Computed values

orthorhombic Lu-Ni compound LuNi (Pnma), relaxed using the r2SCAN functional, b the shortest axis and a the longest | HSE06 + Boltzmann transport with a constant mean free path (remark: the same calculation in r2SCAN missed its lab check; a component's sign depends on the scattering that is assumed; so anisotropic that a polycrystal's value can lie far from the mean) | ordinary low-field Hall coefficient R_H for B ∥ a at 295 K (negative for electrons): -0.178 ×10⁻¹⁰ m³/C | 295 K ordinary Hall coeff. (low field, B along b, − for electrons, + for holes): 0.536 ×10⁻¹⁰ m³/C | low-field ordinary Hall coeff. (295 K, B ∥ c, n-type negative): 1.20 ×10⁻¹⁰ m³/C | ordinary ⟨R_H⟩ (295 K, B → 0, orientation average): 0.519 ×10⁻¹⁰ m³/C
monoclinic Ba-Pt-Ga compound BaPt2Ga2 (P2_1/c), relaxed using the r2SCAN functional, b the shortest axis and a the longest | HSE06 + Boltzmann transport with a constant mean free path (remark: the same calculation in r2SCAN missed its lab check; a component's sign depends on the scattering that is assumed; so anisotropic that a polycrystal's value can lie far from the mean) | ordinary ⟨R_H⟩ (295 K, B → 0, orientation average): 9.16 ×10⁻¹⁰ m³/C
Ni3Sn-type La3Al (P6_3/mmc), r2SCAN lattice parameters and atomic positions | HSE06 + Boltzmann transport with a constant mean free path (remark: the same calculation in r2SCAN missed its lab check; a component's sign depends on the scattering that is assumed) | ordinary low-field Hall coefficient R_H for B ∥ a at 295 K (negative for electrons): -0.331 ×10⁻¹⁰ m³/C | low-field ordinary Hall coeff. (295 K, B ∥ c, n-type negative): -2.92 ×10⁻¹⁰ m³/C | ordinary ⟨R_H⟩ (295 K, B → 0, orientation average): -1.19 ×10⁻¹⁰ m³/C
rhombohedral Ni3Se2, r2SCAN lattice parameters and atomic positions | r2SCAN + Boltzmann transport with a constant mean free path (remark: this method missed its lab check; the bands' parts of the mean Hall coefficient nearly cancel, so unequal scattering could change even its sign) | ordinary low-field Hall coefficient R_H for B ∥ a at 295 K (negative for electrons): -1.02 ×10⁻¹⁰ m³/C | low-field ordinary Hall coeff. (295 K, B ∥ c, n-type negative): -1.33 ×10⁻¹⁰ m³/C | ordinary ⟨R_H⟩ (295 K, B → 0, orientation average): -1.12 ×10⁻¹⁰ m³/C